DFT results

MgCdSn2O6 [R3], +3% biaxial strain in the (0001) plane, other dimensions held; PBE+D3; computed band gap: 1.14 eV
Cd3MgTe4 [Cc, No. 9]; DFT-PBEsol; computed band gap: 1.06 eV